Calculated properties

## Ba3Ce2UAs6 (C2/m)
r²SCAN+rVV10 results
abs(m_spin) on Ce (SOC): 0.63 Bohr magnetons
abs(m_spin) on U (SOC): 1.48 Bohr magnetons

## Sr2MnRuO6 (I4/m)
DFT-HSE06 results
largest absolute integrated magnetization in any Mn atomic sphere: 3.24 Bohr magnetons
largest absolute integrated magnetization in any Ru atomic sphere: 1.63 Bohr magnetons
largest absolute integrated magnetization in any O atomic sphere: 0.17 Bohr magnetons